Calculated properties

Q: What does r2SCAN on r2SCAN+rVV10 geometries give for intact adsorbed N2 on fluorinated (001) surface of monoclinic HfO2 with a bridging F coverage of 7.6 nm⁻² (surface concentration Γ = 0.95 nm⁻²) (remark: one of several forms of this termination; the surface is metastable, as it has a lower form)?
A: The vacuum level with the adsorbate relative to that of the adsorbate-free surface is -0.29 eV.

Task: estimate the r2SCAN+rVV10//rev-vdW-DF2 result for the sublimation Ga2(C4H11OSi)2(CH2SiMe3)4(s) → Ga2(C4H11OSi)2(CH2SiMe3)4(g) (C4H11OSi has SMILES C[Si](C)(C)C[O-], CH2SiMe3 has SMILES C[Si](C)(C)[CH2-]) (P-1 molecular crystal with 2 formula units in the primitive unit cell) (remark: the same calculation in rev-vdW-DF2 missed its lab check on differences between like compounds).
Answer: magnitude of the static lattice energy (vibrations neglected) 163.1 kJ/mol and enthalpy of sublimation at 298 K 159.5 kJ/mol

Q: What does r2SCAN give for the O_i defect in rutile SnO2 (M_tot = 1 μ_B at q = +1, M_tot = 0 μ_B at q = 0) (remark: one charge would lose its carrier to a band; from an extrapolated curve; such values missed their lab check)?
A: The E_rel (q = +1, from the q = 0 geometry) is 1.19 eV and the SHR in charge state +1, from the geometry of charge state 0 is 49.

Q: What does r2SCAN ΔSCF give for a Zn atom (with a share of the trapped electrons; neighbours O at 1.92, 1.97 and 2.11 Å; nearest metal Zn at 2.38 Å; 1.75 Å from the defect) at an O vacancy (charge 0; the missing O was bonded to 4 Zn; nearest metals Zn at 1.6 Å, Zn at 1.7 Å, Zn at 1.9 Å, Zn at 2.4 Å and Zn at 3.1 Å) in amorphous Ga-Zn-O with Ga:Zn = 1:5 (remark: not checked against measurements; a learned potential made the glass)?
A: The Zn 2p core-level shift (CLS) from the mean Zn binding energy in the pristine film is -0.63 eV.

Task: estimate the PBEsol on rescaled r2SCAN geometries result for a pair of substitutional titanium (replacing rhodium) and interstitial hydrogen atoms in cubic Rh (Fm-3m) (108-site supercell, pair separation 3.31 Å, 3 common host neighbors, H coordinated by 6 Rh) (remark: not checked against measurements).
Answer: E_bind (> 0 attractive, < 0 repulsive) 0.045 eV

Task: estimate the PBEsol on HSE06 geometries result for C on O's site next to Ga on Al's site in alpha-Al2O3 (R-3c) (charge +3, spin 1/2, about C1 symmetry).
Answer: spin population summed over all Al atoms 0.08 electrons, spin population summed over all C atoms 0.53 electrons, spin population summed over all Ga atoms 0.04 electrons and spin population summed over all O atoms 0.35 electrons

Q: What does HSE06 on r2SCAN geometries give for an H atom (neighbours Ga at 1.61 Å (which has 4 O), Zn at 1.78 Å (3 O); nearest O at 2.26 and 2.57 Å) at an O vacancy with one H 3.8 Å away (charge -1; as H on metal; the missing O was bonded to 1 Ga and 2 Zn; the metals nearest to the vacant site are In at 1.6 Å, In at 1.8 Å, Zn at 1.9 Å, Zn at 3.5 Å and In at 3.6 Å) in amorphous phase of In-Ga-Zn-O with 5:1:3 cation stoichiometry (remark: such values missed their lab check, which had only other elements; a learned potential made the glass; it may ionize in a larger cell; metals trap two of the electrons, and in HSE06 such forms are almost never as stable as charge +1)?
A: The C_Q(²H) is 0.084 MHz and the η (EFG) is 0.26.

Task: estimate the r2SCAN-D4/SMD//B3LYP-D4 result for the aqueous oxidation of the Si-H bond of Si(SiH3)(SnH3)(OH)-H (a cluster model of SiGeSn) by peracetic acid (3 further explicit waters, etchant at 1 mol/L, multistep oxidation) (remark: this method missed its lab check; the change with temperature is unreliable).
Answer: log10 of the per-bond transition state theory rate in s⁻¹ at 80 °C in 1 M etchant 2.2

Q: What does r2SCAN give for the O_i defect in trigonal Nb2N (P-31m) (H2O and H2 partial pressures of 1 bar each, compound formation neglected) (remark: not checked against measurements; beyond the dilute limit, so only a formal value)?
A: The log10 of the oxygen solubility (atoms per host atom) at 100 °C is 2.5, the log10 of the oxygen solubility (atoms per host atom) at 400 °C is 0.2 and the log10 of the oxygen solubility (atoms per host atom) at 800 °C is -0.7.

Q: What does rev-vdW-DF2 give for the transition-state structure for F diffusing into Al3Ti(110) (Al termination) (F overlayer of 5.7 nm⁻² (4/cell), least-bound adatom between its lowest-energy sites at depth ≤ 2.15 Å and at 2.15–5 Å, the rest remaining on the surface)?
A: The F vib. freq. (fixed host, lower of 2 modes ⊥ to path) is 196 cm⁻¹ and the wavenumber ν̃ of the higher of two localised F modes across the path in a static lattice is 511 cm⁻¹.

Q: What does HSE06 give for interstitial H (charge 0; as H on metal; nearest metals Zn at 1.7 Å, In at 2.1 Å, In at 2.4 Å, In at 3.0 Å and In at 3.3 Å) in amorphous In-Zn oxide (In:Zn = 1:1) (remark: not checked against measurements; a learned potential made the glass; the structure isn't a minimum in HSE06)?
A: The energy relative to the average of the two neighboring charge states, positive if this configuration is never stable, with only the hydride counted at -1 is 2.51 eV.

Task: estimate the ωB97X-D3(BJ) result for the transition state of the gas-phase silylation SiH3N(CH3)2 + Si2Cl6 → SiH3SiCl3 + SiCl3N(CH3)2 (singlet path).
Answer: bond-forming Si···N distance 1.82 Å and Si–N Mayer bond order (forming bond) 0.89

Q: What does binary-encounter-Bethe (BEB) theory on Hartree-Fock orbitals with an ωB97M-V threshold give for gaseous Hf(OMe)4(SMe2) (name: (dimethyl sulfide)tetramethoxohafnium) (remark: not checked against measurements)?
A: The total cross section for ionization by electron impact at 10 eV is 0.191 Å², the total cross section for ionization by electron impact at 12 eV is 0.824 Å², the total cross section for ionization by electron impact at 15 eV is 3.30 Å², the total cross section for ionization by electron impact at 20 eV is 9.28 Å², the total cross section for ionization by electron impact at 30 eV is 19.0 Å² and the total cross section for ionization by electron impact at 50 eV is 27.6 Å².

Q: What does r2SCAN + Landauer transport give for Ru at the bcc Mo Σ5(001) twist boundary (substitutional (Mo replaced), solute loading 1.01 atoms per nm²) (remark: this method missed its lab check on pure metals' clean boundaries; may not be converged)?
A: The additional specific resistance due to the solute is 0.030 fΩ m², the specific resistance is 1.15 fΩ m², the mean electron reflectivity is 58.7 % and the area-normalised Landauer conductance, G/A is 0.5105 ×10¹⁵ S/m².

Task: estimate the r2SCAN result for Sn on As's site in InAl3As4 (P-43m) (an ordered alloy) (remark: this charge state isn't settled).
Answer: tin Bader net charge at a total defect charge of +1 -1.26 e

Task: estimate the RPBE//rev-vdW-DF2 result for CH3OH adsorbed on the (0001) surface of ruthenium precovered with 2.9 tmm per nm² (1.02 nm² cell, tmm: trimethylenemethane) (remark: the same calculation in rev-vdW-DF2 missed its lab check on clean surfaces).
Answer: chemisorption or physisorption energy (negative if bound) 0.05 eV